Formula & Symmetry & Method & Remark & Heat of formation [eV/atom] \\
\hline
Sr2Au3Si (strontium gold silicide) & R-3m & LDA & doubtful: it includes the strain energy of another functional's geometry & -0.57 \\
NbPd & P4/nmm & MS-PBEl & - & -0.33 \\
Fr2MnCdBrCl5 & Cm & SCAN+rVV10 & doubtful: it includes the strain energy of another functional's geometry & -1.82 \\
BaB2HfO6 & R-3 & HSE06 & - & -3.09 \\
Mg-Y-Pt compound MgYPt4 & F-43m & r²SCAN & - & -0.98 \\
CaHgO2 (calcium mercury oxide) & P63/mmc & r²SCAN & - & -1.92 \\
Ga2C (gallium carbide) & P63/mmc & GGA-PBEsol & - & 0.46 \\
RbNa2AgSO & Pmn21 & LDA & - & -1.02 \\
Nb-Rh-Pt-Pd compound NbRhPtPd & I-4m2 & r²SCAN & - & -0.58 \\
Li2TlInI4 (lithium thallium indium iodide) & P2/m & GAM & doubtful: it includes the strain energy of another functional's geometry & -0.89 \\
Lu2Mn3NiGa4 & C222 & HSE06 & not the ground state; doubtful & -0.37 \\
Mn-Fe-Zn compound Mn2FeZn & P4/mmm & RPA@PBEsol & doubtful: it includes the strain energy of another functional's geometry & 0.10 \\
YScSe2 (yttrium scandium selenide) & P4/mmm & r2SCAN+rVV10 & - & -1.92 \\
TiNb2CN2 & I4mm & GGA-PBEsol & - & -1.23 \\
PbTa2O6 & P4/mmm & LDA & - & -2.81 \\
La-Cu-Zn compound LaCu4Zn2 & I4/mmm & AM05 & doubtful: it includes the strain energy of another functional's geometry & -0.18 \\